Computed values

We ran r2SCAN on SrW$_5$Ge$_3$ [P4/mmm] and found that its theoretical density is 12.79 g/cc, its signed distance to the hull of all other phases (positive above) is 329 meV/atom, its E$_{coh}$ is 5.78 eV atom⁻¹ and its total DOS at the Fermi energy is 0.52 per eV per atom.
When AuSbS$_3$ [P31m] is calculated with r2SCAN+rVV10, the theoretical density is 5.50 g/cc, the signed distance to the hull of all other phases (positive above) is 117 meV/atom and the E$_{coh}$ is 3.25 eV atom⁻¹.
When Rb$_2$(NH$_2$)Cl [P2$_1$/m] is calculated with r2SCAN+rVV10, the theoretical density is 2.86 g/cc and the E$_{coh}$ is 3.11 eV atom⁻¹.
We ran r2SCAN+rVV10 on ScSnSbS$_5$ [P6$_3$mc] and found that its theoretical density is 3.89 g/cc, its signed distance to the hull of all other phases (positive above) is 209 meV/atom, its E$_{coh}$ is 4.01 eV atom⁻¹ and its total DOS at the Fermi energy is 0.13 per eV per atom.
We ran r2SCAN+rVV10 on RhTaMoO7 [P21] and found that its theoretical density is 7.12 g/cc, its signed distance to the hull of all other phases (positive above) is 35 meV/atom and its E$_{coh}$ is 6.16 eV atom⁻¹.
We ran r2SCAN on HgTeS$_3$ [P2$_1$] and found that its theoretical density is 5.15 g/cc, its signed distance to the hull of all other phases (positive above) is 79 meV/atom and its E$_{coh}$ is 2.34 eV atom⁻¹.
We ran r2SCAN+rVV10 on NiSnTe$_3$ [C2/m] and found that its theoretical density is 6.94 g/cc, its signed distance to the hull of all other phases (positive above) is 21 meV/atom, its E$_{coh}$ is 3.42 eV atom⁻¹ and its total DOS at the Fermi energy is 0.40 per eV per atom.
When Sc$_2$NiCu [Amm2] is calculated with r2SCAN, the theoretical density is 5.21 g/cc, the signed distance to the hull of all other phases (positive above) is 24 meV/atom, the E$_{coh}$ is 4.50 eV atom⁻¹ and the total DOS at the Fermi energy is 0.61 per eV per atom.
When FeRhO$_3$ [R$\bar{3}$] is calculated with r2SCAN+U, the theoretical density is 6.57 g/cc.
We ran r2SCAN on BaMgSn$_2$Se$_6$ [P1] and found that its theoretical density is 4.67 g/cc, its signed distance to the hull of all other phases (positive above) is 41 meV/atom and its E$_{coh}$ is 3.55 eV atom⁻¹.
When La$_3$Rh$_2$Pt [P6$_3$22] is calculated with r2SCAN, the theoretical density is 8.89 g/cc, the signed distance to the hull of all other phases (positive above) is 10 meV/atom, the E$_{coh}$ is 5.68 eV atom⁻¹ and the total DOS at the Fermi energy is 0.64 per eV per atom.
We ran r2SCAN on Ba$_3$CS [P$\bar{1}$] and found that its theoretical density is 3.82 g/cc, its signed distance to the hull of all other phases (positive above) is 27 meV/atom, its E$_{coh}$ is 4.33 eV atom⁻¹ and its total DOS at the Fermi energy is 0.27 per eV per atom.
We ran r2SCAN+rVV10 on Co$_2$Te$_3$ [P6$_3$/mcm] and found that its theoretical density is 8.13 g/cc, its E$_{coh}$ is 3.56 eV atom⁻¹ and its total DOS at the Fermi energy is 0.512 per eV per atom.
When Zn$_2$Al$_2$PN$_5$ [Cmc2$_1$] is calculated with r2SCAN+rVV10, the theoretical density is 4.56 g/cc, the signed distance to the hull of all other phases (positive above) is 23 meV/atom and the E$_{coh}$ is 4.85 eV atom⁻¹.
When Ni$_2$ZrS$_4$ [P3m1] is calculated with r2SCAN+rVV10, the theoretical density is 4.58 g/cc, the signed distance to the hull of all other phases (positive above) is 36 meV/atom, the E$_{coh}$ is 5.04 eV atom⁻¹ and the total DOS at the Fermi energy is 0.07 per eV per atom.
We ran r2SCAN on Ti$_2$FeGa [Fm$\bar{3}$m] and found that its theoretical density is 6.20 g/cc, its signed distance to the hull of all other phases (positive above) is 52 meV/atom, its E$_{coh}$ is 4.57 eV atom⁻¹ and its total DOS at the Fermi energy is 0.57 per eV per atom.
We ran r2SCAN on CsAg [Pm$\bar{3}$m] and found that its theoretical density is 4.58 g/cc, its signed distance to the hull of all other phases (positive above) is 106 meV/atom, its E$_{coh}$ is 1.67 eV atom⁻¹ and its total DOS at the Fermi energy is 0.03 per eV per atom.
When Sr$_3$MnO$_4$ [Pca2$_1$] is calculated with r2SCAN, the theoretical density is 4.92 g/cc, the signed distance to the hull of all other phases (positive above) is 52 meV/atom and the E$_{coh}$ is 5.19 eV atom⁻¹.
When LiMgCo$_3$Sn$_3$ [P$\bar{3}$m1] is calculated with r2SCAN, the theoretical density is 6.68 g/cc, the E$_{coh}$ is 3.41 eV atom⁻¹ and the total DOS at the Fermi energy is 0.414 per eV per atom.
We ran r2SCAN on Li$_{11}$Ni$_{13}$O$_{32}$ [R32] and found that its theoretical density is 4.43 g/cc, its signed distance to the hull of all other phases (positive above) is 23 meV/atom, its E$_{coh}$ is 4.37 eV atom⁻¹ and its total DOS at the Fermi energy is 0.18 per eV per atom.
We ran r2SCAN+D4 on HfAsSe [Immm] and found that its theoretical density is 9.20 g/cc, its signed distance to the hull of all other phases (positive above) is -1 meV/atom and its total DOS at the Fermi energy is 0.13 per eV per atom.
We ran r2SCAN+U on Ac$_2$Cu$_2$O$_5$ [Pbam] and found that its theoretical density is 9.06 g/cc and its signed distance to the hull of all other phases (positive above) is 5 meV/atom.
We ran r2SCAN+rVV10 on 1T-zirconium ditelluride [P$\bar{3}$m1] and found that its theoretical density is 6.20 g/cc, its signed distance to the hull of all other phases (positive above) is -72 meV/atom, its E$_{coh}$ is 4.72 eV atom⁻¹ and its total DOS at the Fermi energy is 0.20 per eV per atom. As measured, it has a density of 6.38 g/cm³ and a cohesive energy of 4.58 eV per atom (heats of formation).
When CoZn2In [Cmmm] is calculated with r2SCAN, the theoretical density is 7.49 g/cc, the signed distance to the hull of all other phases (positive above) is 60 meV/atom, the E$_{coh}$ is 2.51 eV atom⁻¹ and the total DOS at the Fermi energy is 0.17 per eV per atom.